Computed values

Q: What does r2SCAN give for B incorporated on the Si sublattice in 3C-CSi (defect charge of -1)?
A: The B-C bond length (4 nearest C atoms) is 1.77 Å and the B–C bond-stretching stiffness for each of the 4 C atoms closest to B is 2.6 eV/Å².